Calculated properties

## ferroelectric LiTaO3 in R3c
MACE-MPA-0 (machine-learned potential) results
highest zone-centre vibration of the computed cell: 894.2 cm⁻¹

## AlGa3P4 in P-43m
DFT-PBE results
highest zone-centre vibration of the computed cell: 417.4 cm⁻¹
energy of mixing from AlP and GaP in the F-43m structure: 2.360 meV/atom

## AlBN2, 2D slab
WC results
highest zone-centre vibration of the computed cell: 1281 cm⁻¹

## FePbGeTaO6 in F-43m
SevenNet-l3i5 (machine-learned potential) results
highest zone-centre vibration of the computed cell: 818.1 cm⁻¹

## ordered Cs2SiAs0.5P1.5 in Cm
MACE-MPA-0 (machine-learned potential) results
highest zone-centre vibration of the computed cell: 428.3 cm⁻¹
energy of mixing from Cs2SiP2 and Cs2SiAs2 in the Ibam structure: 2.775 meV/atom

## ordered Na0.5Li0.5NbO3 in R3
DFT-PBEsol results
highest zone-centre vibration of the computed cell: 893.3 cm⁻¹
energy of mixing from LiNbO3 and NaNbO3 in the R3c structure: 16.66 meV/atom

## Sn3PbSe4 in Pm-3m
AM05 results
highest zone-centre vibration of the computed cell: 105.0 cm⁻¹
energy of mixing from PbSe and SnSe in the Fm-3m structure: 6.109 meV/atom

## ordered Hf0.25Zr0.75SiS in I4mm
DFT-PBE results
highest zone-centre vibration of the computed cell: 401.3 cm⁻¹
energy of mixing from ZrSiS and HfSiS in the P4/nmm structure: -0.040 meV/atom

## ordered ZnSe0.75S0.25 in P-43m
Stillinger-Weber (force field) results
highest zone-centre vibration of the computed cell: 422.7 cm⁻¹
energy of mixing from ZnS and ZnSe in the F-43m structure: 5.828 meV/atom

## zinc-blende SnC in F-43m
DFT-PBEsol results
highest zone-centre vibration of the computed cell: 630.0 cm⁻¹

## ordered Hf0.5Zr0.5O2 in P21
DFT-PBEsol results
highest zone-centre vibration of the computed cell: 753.8 cm⁻¹

## ordered Sc0.75In0.25N in Pm-3m
PET-OMat-S (machine-learned potential) results
highest zone-centre vibration of the computed cell: 515.1 cm⁻¹
energy of mixing from ScN and InN in the Fm-3m structure: 52.32 meV/atom